Computed values

cubic In₂O₃, zinc replacing indium next to germanium replacing indium, charge +1, spin 1/2, on the In site with 6 O at a mean 2.18 Å and the In site with 6 O at a mean 2.19 Å, about C1 symmetry, nucleus: Ge with 6 O at 1.89 to 1.98 Å, part of the defect, 5.23 Å from the atom with the most spin by DD-PBE0 on HSE06 geometries (remark: a lower, rearranged state exists; the sign means little, as η is near 1) => ⁷³Ge quadrupolar coupling constant -12.9 MHz
tetragonal SrTiO3 (I4/mcm), Ir on Ti's site, net spin 2 μB at charge +1 and 1 μB at charge 0 by HISS (remark: depends on the cell's size; may include a distortion of the host itself; such values missed their lab check) => luminescence band width at 0 K for capture of an electron by the defect with charge +1 0.57 eV, emission linewidth at 0 K for hole capture by the 0 charge state 0.56 eV
a-GaZnO (Ga:Zn = 1:2), Zn atom (bonded to 4 O; 3.63 Å from the defect) at an O vacancy (charge 0; the missing O was bonded to 2 Ga and 1 Zn; nearest metals Zn at 1.5 Å, Ga at 1.9 Å, Ga at 2.4 Å, Zn at 3.2 Å and Zn at 3.4 Å) by r2SCAN (remark: not checked against measurements; a learned potential made the glass; with the core hole its sign may differ) => initial-state Zn 1s binding energy relative to the average for zinc in the defect-free film 0.10 eV, defect-induced initial-state shift in the Zn 1s binding energy of the same atom 0.09 eV
H-terminated In₀.₅Ga₀.₅P(001)-(2×2), gain peak (mostly the antisymmetric C-H stretch of CH3 bonded to Zn) in the infrared difference spectrum (after less before, reacting groups only, field normal to the surface, 20 cm-1 line width) of the step Zn(CH3)2(g) + H* → ZnCH3* + CH4(g) (at a surface P atom; with one H on each dimer), slab model with a cell area of 1.3 nm² by r2SCAN+rVV10 (remark: not checked against measurements; the product may have lower forms) => gain in integrated IR intensity per cell, taken as that of one line of matching height 1.4 km/mol
clean Ta(110), Ge atom (in GeH; bonded to H, and to 4 Ta of the surface) of reacted GeH4 (split into GeH (on Ta) and 3 × H (on Ta)), surface coverage 0.81 nm⁻² by r2SCAN ΔSCF on r2SCAN+rVV10 geometries (remark: not checked against measurements; a 3p hole stands in for the 3d one; other products may be lower) => Ge 3d5/2 BE shift from Ge with 4 bonded H neighbors in GeH₄ vapor (WF of the adsorbate-free surface added) -3.92 eV, initial-state Ge 3d5/2 binding energy shift (vs. Ge bound to 4 H in gaseous GeH₄, work function of the adsorbate-free surface added) -0.02 eV, final-state (FS) term of the Ge 3d5/2 CLS (ref. Ge bound to 4 H in GeH₄ gas, adsorbate-free surface WF added) -3.90 eV
NbCl5 adsorbed on Si-terminated NbSi2(10-12) precovered with 6.5 CH3 per nm², 1.53 nm² cell by r2SCAN+rVV10//rev-vdW-DF2 (remark: may include a further rebuilding of the surface; a rough estimate, and no saddle; the path's top lies elsewhere) => energy barrier for the molecule to penetrate the adlayer, relative to the gas phase 0.67 eV
a-InGaO (In:Ga = 1:2), Ga atom (bonded to 5 O at 1.89 to 1.99 Å), sample 5, generated by quenching, no defect introduced by HSE06 on r2SCAN geometries (remark: such values missed their lab check; a learned potential made the glass) => ⁷¹Ga quadrupolar coupling constant C_Q -11.5 MHz
zinc-blende SiGe, hydrogen interstitial next to gallium replacing silicon, ordered compound, not a random alloy, M_tot(q = -1) = 1 μB, M_tot(q = -2) = 0 μB, q = -1 in a local, not global, energy minimum by r2SCAN (remark: one charge is never the lowest (negative U); the pair isn't bound at some charges; depends on the cell's size) => offset ΔQ of the potential energy curve minima for charge states -1 and -2 1.33 amu^½ Å, max. atomic displacement, -1/-2 0.11 Å
a-GaZnO (Ga:Zn = 1:5), O atom (bonded to 4 Zn; 2.81 Å from the defect) at an O vacancy (charge 0; the missing O was bonded to 1 Ga and 3 Zn; nearest metals Zn at 1.5 Å, Zn at 1.6 Å, Zn at 1.6 Å, Ga at 2.6 Å and Zn at 3.2 Å) by LAK on r2SCAN geometries (remark: such values missed their lab check; a learned potential made the glass) => ¹⁷O C_Q 1.30 MHz
a-In–Ga–Zn–O with cation ratio In:Ga:Zn = 10:1:1, O atom (bonded to 3 In; 2.82 Å from the defect) at an O vacancy (charge +2; the missing O was bonded to 3 In and 1 Ga; nearest metals Ga at 2.2 Å, In at 2.3 Å, In at 2.8 Å and Ga at 3.9 Å) by r2SCAN (remark: not checked against measurements; a learned potential made the glass; includes a lasting rearrangement of the glass; without the cell's charged background, about 0.2 eV higher per unit of positive charge; with the core hole its sign may differ) => initial-state O 1s binding energy relative to the average for oxygen in the defect-free film -0.29 eV, defect-induced initial-state shift in the O 1s binding energy of the same atom 0.16 eV
thermal ALD of iridium from (ethylcyclopentadienyl)(1,3-cyclohexadiene)iridium(I) and N₂H₄ on Ir(100), doses: 10 Pa for 2 s then 100 Pa for 10 s, with 5 s purges, chd: 1,3-cyclohexadiene by a mean-field microkinetic model on optB88-vdW//rev-vdW-DF2 (worse than guessing on published processes) (remark: this model missed its lab check; the model has no sink for the precursor's carbon, so any that stays limits growth; near this end, the cycles swing, perhaps falsely, and their mean is taken) => bottom of the ALD process temperature window, scan of 50–400 °C 350 °C
first-order saddle point on the gas-phase ligand-exchange pathway from WO₂(CH₃)Cl + Al(CH₃)₃ to WO₂(CH₃)₂ + Al(CH₃)₂Cl, reaction path with spin multiplicity 1 by ωB97X-D3(BJ) => breaking W–Cl bond length 2.33 Å, Mayer bond order for the W-Cl bond being cleaved 1.02, breaking Al–C bond length 2.78 Å, Mayer bond order for the Al-C bond being cleaved 0.14, W···C separation in the nascent bond 2.22 Å, W–C Mayer bond order (forming bond) 0.95